{"formula": "Ge2InSbTe5", "sg": "P3m1, trigonal", "case": "-3% uniaxial strain along [1-100]", "xc": "rev-vdW-DF2", "remark": "doubtful", "N(E) within ~0.2 eV of EF [states/eV per atom]": 0.270}